{"formula": "gas-phase dissociative electron attachment e⁻ + Zn(OiPr) → Zn + OiPr⁻", "xc": "PBE0-D3(BJ)//ωB97X-D3(BJ)", "remark": "not checked against measurements", "thermodynamic energy threshold E_thr at 0 K [eV]": -0.42}
{"formula": "a-Al2O3 (7.2 OH/nm²)", "case": "MoCl5 adsorbed on a full inhibitor layer of methanethiol (bound by MeSH + OH* → CH3S* + H2O; 4.5 per nm²), lateral cell area 1.11 nm², under 10 Pa of gas", "xc": "transition-state theory on optB88-vdW//r2SCAN+rVV10", "remark": "not checked against measurements; one patch of a glass that a learned potential made; the slab has a lower form; with estimated vibrations", "log10(θ) at adsorption-desorption equilibrium for the intact molecule, 400 °C, reactions ignored": -3.8}
{"formula": "HCOO adsorbed on Rh(111) already carrying 4.0 C adatoms per square nanometre", "case": "slab cell with a surface area of 1.01 nm²", "xc": "rev-vdW-DF2", "remark": "this method missed its lab check on clean surfaces", "formation energy (gas-phase references: H2O, CH4, H2) [eV]": 1.37, "E_ads − E_ads(clean surface), positive if weaker [eV]": 0.24}
{"formula": "CNH2* → NH2* + C* on the Al-terminated θ-CuAl2 (001) surface", "xc": "rev-vdW-DF2", "remark": "this method missed its lab check", "transition-state energy relative to the adsorbed reactant [eV]": 0.81}
{"formula": "O-covered Ir(111) (0.25 ML, fcc sites, 2×2)", "case": "surface Ir atom (bonded to 9 Ir, and to Cl of the adsorbate; 1.2 Å below the adsorbate-free surface's top heavy atom) beside reacted AlMeCl2 (split into AlCl2 (on Ir and O) and CH3 (on O)), surface concentration Γ = 0.98 nm⁻²", "xc": "RPBE ΔSCF on r2SCAN+rVV10 geometries", "remark": "its lab check passed, but had no case like this; other products may be lower", "Ir 4f7/2 XPS peak position on a Fermi-referenced binding-energy scale calibrated with one measured line [eV]": 60.45, "Ir 4f7/2 CLS relative to the substrate component [eV]": -0.36}
{"formula": "one F atom replacing one O atom in amorphous In-Ga-Zn oxide (In:Ga:Zn atomic ratio 1:2:1)", "case": "charge: +1, species: fluoride, F neighbors: Ga 1.88 Å, In 2.12 Å", "xc": "DFT-r2SCAN", "remark": "a learned potential made the glass", "highest defect-mode frequency in the harmonic, fixed-host approximation [cm⁻¹]": 451, "net charge on that F (Bader partitioning) [e]": -0.77}
{"formula": "zinc blende SiGe", "case": "Si-site vacancy paired with P incorporated on the Ge sublattice, an ordered alloy, charge -1, spin 1, about C3v symmetry, nucleus: Si with 4 Ge at 2.40 to 2.41 Å, 2.41 Å from the atom with the most spin, mean of 3 alike", "xc": "DFT-HSE06", "remark": "the ground state is unsure; the isotropic part lacks core polarization", "²⁹Si A-tensor principal component of least magnitude [MHz]": -1.10, "intermediate-magnitude principal value of the ²⁹Si hyperfine tensor [MHz]": -2.01, "²⁹Si HF tensor principal value A_ii (largest in magnitude) [MHz]": -4.85}
{"formula": "AlN", "case": "Cd incorporated on the Al sublattice, direction-averaged, defect charge -1, carrier-phonon scattering not included", "xc": "r2SCAN + T-matrix and Boltzmann transport", "remark": "this method missed its lab check on dopants that give free carriers; the defect's scattering is probably a little low", "κ_L at room temperature with 1 × 10¹⁷ defects/cm³ [W/(m K)]": 342, "phonon thermal conductivity at room temperature and a defect density of 1 × 10¹⁸ cm⁻³ [W/(m K)]": 325, "lattice thermal conductivity at room temperature for a defect concentration of 1 × 10¹⁹ cm⁻³ [W/(m K)]": 262, "lattice thermal conductivity κ_L (300 K, 1e20 defects/cm³) [W/(m K)]": 132, "lattice thermal conductivity κ_L (300 K, 1e21 defects/cm³) [W/(m K)]": 38.6}
{"formula": "clean Co(0001) surface", "case": "reaction MoO2Cl2 → MoO2Cl* + Cl* at a full inhibitor layer of acetic acid (bound by AcOH → C2H3O2* + ½ H2; 6.8 per nm²), less one molecule per cell,, lateral cell area 1.47 nm², under 10 Pa of gas", "xc": "transition-state theory on rev-vdW-DF2//r2SCAN+rVV10", "remark": "not checked against measurements; the inhibitors move aside, over an unknown barrier; with estimated vibrations", "Arrhenius activation energy E_a with the adsorbed state as initial state, T = 400 °C [eV]": 0.22, "lg(k/s⁻¹) for the reaction starting from the adsorbed state, 400 °C": 11.6, "log10 of the reverse rate constant in s⁻¹ at 400 °C": 10.9, "log10 of the site-normalised forward rate (s⁻¹) at 400 °C, reverse step neglected": 4.2}
{"formula": "gaseous MoPhF5", "xc": "PBE0-D3(BJ)", "interatomic distance between the central molybdenum atom and the carbon atom of the ligand [Å]": 2.106, "r_min(Mo–F), centre to ligand [Å]": 1.834, "longest Mo–F coordination distance at the Mo center [Å]": 1.844, "partial charge on the central Mo from IAO population analysis [e]": 2.17, "Bader charge of the central Mo atom [e]": 2.96}
{"formula": "InGaZnO4", "sg": "P2/m", "case": "Li incorporated on the Zn sublattice, Ga and Zn ordered in rows, charge 0, spin 1/2, about C1 symmetry, nucleus: O with 1 Ga at 1.91 Å, 1 Li at 2.03 Å and 1 Zn at 2.03 Å, with the most spin", "xc": "DFT-HSE06", "¹⁷O principal hyperfine coupling constant (smallest in magnitude) [MHz]": 75.5, "intermediate-magnitude principal value of the ¹⁷O hyperfine tensor [MHz]": 77.2, "principal component of A(¹⁷O) with the largest absolute value [MHz]": -304, "A_iso^core(¹⁷O) [MHz]": 109}
{"formula": "gaseous Fe(dmbd)⁺", "case": "quartet, cation of: (2,3-dimethylbutadiene)iron", "xc": "ωB97X-D3(BJ)", "shortest central atom–ligand distance d(Fe–C) [Å]": 2.130, "longest Fe–C distance from the central atom to a ligand [Å]": 2.220}
{"formula": "gas-phase reaction Ru(allyl)2(cod) + H2 → Ru(allyl)H(cod) + propene", "case": "cod: 1,5-cyclooctadiene", "xc": "transition-state theory on ωB97M-V//PBE0-D3(BJ)", "remark": "not checked against measurements; oxidative addition wasn't searched", "decadic logarithm of the rate per molecule (s⁻¹) at T = 200 °C with 100 Pa of the co-reactant": -7.4, "decadic logarithm of the rate per molecule (s⁻¹) at T = 300 °C with 100 Pa of the co-reactant": -5.3, "decadic logarithm of the rate per molecule (s⁻¹) at T = 400 °C with 100 Pa of the co-reactant": -3.9}
{"formula": "TiBr4* → TiBr3* + Br* on Si-terminated C54-TiSi2(111) with 17.6 Ti/nm² preadsorbed", "case": "slab cell with a surface area of 1.36 nm²", "xc": "optB88-vdW//rev-vdW-DF2", "remark": "the same calculation in rev-vdW-DF2 missed its lab check on clean surfaces' barriers; the program warned about an electronic state; it may split as it lands", "transition-state energy relative to the adsorbed reactant [eV]": 0.10}
{"formula": "clean Si(001)-(2×1) with one subsurface Sn atom just below the reaction site", "case": "reaction SiH2Cl2(g) → SiHCl2* + H* (dissociative adsorption) at the two atoms of one dimer (bare Si and bare Si), in-plane supercell area 2.36 nm²", "xc": "r2SCAN+rVV10", "ZPE correction to the activation barrier, relative to the adsorbed state [eV]": -0.01, "zero-point correction to E_TS, with the separated reactants as the zero of energy [eV]": -0.01, "change in zero-point energy on adsorption, before reaction [eV]": 0.01, "ΔZPE of reaction (separated reactants → product) [eV]": 0.02}
{"formula": "rearranged form of hydroxylated hexagonal La2O3(0001), with OH, after adsorbing 0.8 HF per nm²", "case": "removal of one surface atom as H2O(g), 1.20 nm² cell", "xc": "HSE06//r2SCAN+rVV10", "remark": "not checked against measurements; a rebuilt layer, which a real surface needn't reach; an upper bound", "energy of removal at the most favourable site found, using surface ligands where any are needed [eV]": 1.23}
{"formula": "one Cr atom on free-standing graphene with a single C vacancy whose 3 rim atoms are replaced by N", "xc": "HSE06+rVV10 on r2SCAN+rVV10 geometries", "remark": "the same calculation in r2SCAN+rVV10 missed its lab check; the saddle is unconfirmed", "E_TS − E_free atom for penetration through the sheet [eV]": -1.65, "energy relative to an adatom on the pristine sheet at the transition state for passing through [eV]": -1.39}
{"formula": "gas-phase ion-pair formation e⁻ + Ta(O)Me3 → TaMe3⁺ + O⁻ + e⁻", "xc": "r2SCAN-D4//ωB97X-D3(BJ)", "remark": "not checked against measurements", "thermodynamic energy threshold E_thr at 0 K [eV]": 13.31}
{"formula": "a-Si3N4 surface bearing 4.3 NH2 groups and 4.3 NH groups per nm²", "case": "reaction Co(CO)3(NO) → Co(CO)2(NO)* + CO, in-plane cell area 1.16 nm²", "xc": "r2SCAN+rVV10", "remark": "this method missed its lab check on barriers; its edge-sharing tetrahedra may be unusually reactive; one patch of a glass that a learned potential made; the adsorbed and transition states count from slightly different forms of the surface; the slab has a lower form", "transition-state energy relative to the adsorbed state [eV]": 1.11}
{"formula": "one Ni atom on free-standing pristine graphene, at 2% biaxial tension", "case": "where it lands", "xc": "r2SCAN+rVV10", "remark": "this method missed its lab check", "atom–sheet distance, measured from the sheet's mid-plane [Å]": 1.48}
{"formula": "gaseous WClBr3⁻", "case": "quartet, anion of: tribromochlorotungsten", "xc": "PBE0-D3(BJ)//ωB97X-D3(BJ)", "remark": "the doublet is spin-contaminated, so the true gap may differ much", "electronic energy of the doublet relative to the quartet [eV]": 0.40}
{"formula": "amorphous indium gallium oxide with an atomic In:Ga ratio of 1:1", "case": "In atom (neighbours O at 2.07, 2.12, 2.16, 2.22, 2.42 and 2.48 Å; nearest metal Ga at 3.01 Å; 2.65 Å from the defect) at an O vacancy (charge +2; the missing O was bonded to 2 In and 1 Ga; nearest metals Ga at 2.5 Å, In at 2.5 Å, In at 2.6 Å, Ga at 2.7 Å and In at 3.4 Å)", "xc": "r2SCAN ΔSCF", "remark": "not checked against measurements; a learned potential made the glass; without the cell's charged background, about 0.2 eV higher per unit of positive charge", "In 3d core-level binding energy shift relative to the In average in the defect-free film [eV]": 0.42}
{"formula": "gas-phase ligand exchange Mo(N(CH3)2)4 + BH3 → MoH(N(CH3)2)3 + BH2N(CH3)2", "xc": "PBE0-D3(BJ)//ωB97X-D3(BJ)", "remark": "not checked against measurements", "H(TS) − H(separated reactants) at 298 K for triplet step 2 of 2 [kJ/mol]": -111.5}
{"formula": "aqueous cleavage of the Hf-O bond of Hf(OH)3-OZr(OH)3 (a cluster model of doped or mixed HfO2) by F⁻", "case": "extra explicit waters: 3, etchant: 1 M, path: new group binds to the metal first", "xc": "PBE0-D3(BJ)/SMD//B3LYP-D4", "remark": "this method missed its lab check; includes the metal's uptake of water; the metal may hold too few waters; forms with a further bridge, which can be much lower, were left out", "product-complex free energy at 25 °C, referenced to the free reactants [kJ/mol]": -52.4}
{"formula": "loss of H⁺ from [InF2(H2O)4]⁺ to give [InF2(OH)(H2O)3] in water", "xc": "ωB97M-V/SMD//B3LYP-D4 with no outer waters and a literature proton hydration energy", "remark": "this method missed its lab check; the method's mean absolute error on like measurements is 4.1 log units; a structure keeps a stray imaginary mode", "pKa value at 25 °C": 2.6, "ΔG° of reaction at 25 °C [kJ/mol]": 14.8}
{"formula": "transition state of the gas-phase silylation Ru(EtCp)2 + SiH4 → Ru(EtCp)(SiH3) + EtCpH", "case": "singlet path, step 2 of 2; EtCpH: 1-ethylcyclopentadiene", "xc": "ωB97X-D3(BJ)", "distance between the Ru and C atoms whose bond is broken in the reaction [Å]": 2.05, "MBO(Ru–C) for the bond broken during the reaction": 1.69, "distance between the H and Si atoms whose bond is broken in the reaction [Å]": 2.36, "MBO(H–Si) for the bond broken during the reaction": 0.13, "d(Ru–Si) for the bond formed by the reaction [Å]": 2.36, "MBO(Ru–Si) for the bond formed during the reaction": 0.83}
{"formula": "amorphous oxide with a metal composition of In:Ga:Zn = 3:1:1", "case": "O atom (neighbours Ga at 1.91 Å (which has 5 O), Zn at 1.98 Å (4 O), Zn at 2.06 Å (5 O), In at 2.08 Å (6 O); 3.38 Å from the defect) at an O vacancy (charge 0; the missing O was bonded to 2 In and 1 Zn; nearest metals In at 1.7 Å, Zn at 1.8 Å, In at 1.9 Å, In at 3.3 Å and Zn at 3.3 Å)", "xc": "HSE06 on r2SCAN geometries", "remark": "such values missed their lab check; a learned potential made the glass; it may ionize in a larger cell; includes a lasting rearrangement of the glass", "¹⁷O QCC (C_Q) [MHz]": 1.17, "asymmetry η_Q of the quadrupole coupling tensor": 0.24}
{"formula": "gas-phase dissociative ionization e⁻ + SbH2(tBu) → SbH(tBu) + H⁺ + 2 e⁻", "xc": "PBE0-D3(BJ)//ωB97X-D3(BJ)", "remark": "not checked against measurements", "thermodynamic energy threshold E_thr at 0 K [eV]": 16.36}
{"formula": "amorphous Ga2O3", "case": "O atom (bonded to 3 Ga at 1.88 to 1.93 Å), defect-free, quenched sample 3", "xc": "r2SCAN with semicore states", "remark": "such values missed their lab check; a learned potential made the glass", "¹⁷O QCC (C_Q) [MHz]": 5.35}
{"formula": "borophosphosilicate glass with three B and two P to 14 Si (modelled as Si28B6P4O75)", "case": "one CO molecule, at one cell's lowest site, centred 3.15 Å from the nearest atom of the undisturbed glass, closest contact C to B 2.90 Å", "xc": "r2SCAN+rVV10", "remark": "not checked against measurements; the glass is a bond-switching model", "ΔE_sol (free gas → dissolved state, negative if exothermic) [eV]": -0.33, "zero-point energy correction to the solution energy [eV]": 0.03}
{"formula": "gas-phase ion-pair formation e⁻ + GaMe(OiPr) → GaMe⁺ + OiPr⁻ + e⁻", "xc": "ωB97M-V//ωB97X-D3(BJ)", "remark": "not checked against measurements", "thermodynamic energy threshold E_thr at 0 K [eV]": 8.36}
{"formula": "Zr adatom on the mixed Si–Zr termination of C49-phase ZrSi2(001)", "case": "unreconstructed surface", "xc": "DFT-r2SCAN", "remark": "this method missed its lab check on pure metals' adatoms; its lowest form is Zr on Si's site plus Si adatom; a lower path may exist; uses lower magnetic states in which it wasn't relaxed; this ideal face wouldn't be stable in equilibrium", "energy barrier to migration parallel to [100] [eV]": 1.23, "activation energy Q for [100] diffusion, formation plus migration, at exact stoichiometry and 300 °C [eV]": 3.26, "hopping barrier along [100] measured from the deepest metastable state on the hop path [eV]": 1.11, "saddle-point energy E_sp for jumps parallel to [100], measured from the unreconstructed defect [eV]": 1.16, "activation energy for migration across [100] [eV]": 3.27, "diffusion activation energy Q = E_f + E_m across [100], stoichiometric crystal at 300 °C [eV]": 5.30}